DFT results

[PBEsol] Cu1 Lu2 Pd1 (space group Pmc2_1, orthorhombic): transverse speed of sound in a polycrystal = 1.748 km/s, elastic Debye temperature = 215.9 K
[r2SCAN] Ca6S5 (space group C2/m), neutral H interstitial, 33-atom cell, S-rich: formation energy = -0.59 eV
[SevenNet-0 (machine-learned potential)] Au1 C2 Na1 (space group P4/mmm, tetragonal), (110) face, d_slab = 13.1 Å: surface energy = 0.14 J/m²
[PBEsol] TaWMo3 (space group Cm): volume = 15.8 Å³ per atom
[PBEsol] As2 S1 Sb4 Se2 (space group C2/m, monoclinic): volume = 25.8 Å³ per atom
[HISS] MoSi2-type Au2Al (space group I4/mmm, tetragonal), (100) face, d_slab = 8.3 Å (remark: doubtful: it includes the strain energy of another functional's geometry): surface energy = 1.32 J/m²
[r2SCAN+D3(BJ)] ordered InSe0.75S0.25, Sb_Se center (site 3 of 3) in a sheet, 1-in-12 replacement: substitution energy = 2.34 eV
[optPBE-vdW] O4 Ti1 W1, film, in (110) orientation,, thickness ≈ 7 Å, indexed as {100} in the underlying tetragonal cell, Te substituted for the outermost O: density of states within about 0.2 eV of the Fermi level = 0.317 states/eV per atom